According to r2SCAN, Hf3ZrN2 (C2/m, no. 12) (species: N2) has an average energy required to remove all N2 of 8.15 eV per molecule and a relative mass loss Δm/m0 on full N2 removal of 4.3 %.